Zn4Ga6AlIn5 (space group C2/m, no. 12) | HSE06 (remark: doubtful: it includes the strain energy of another functional's geometry) | energy relative to the composition-weighted average of Zn2Ga3Al3 and Zn2Ga3In3 in their Immm forms: 19.91 meV/atom